Computed values

Task: estimate the DFT (r2SCAN) result for the Cl-O pair (both atoms off-center substitutionals on Ir sites) in cubic Ir (Fm-3m) (108 sites, Cl–O distance 4.36 Å, site-to-site distance 4.72 Å, zero shared host neighbours, Cl 3-fold and O 3-fold coordinated by Ir).
Answer: shortest oxygen-iridium distance 2.00 angstrom and O off-site displacement 1.15 angstrom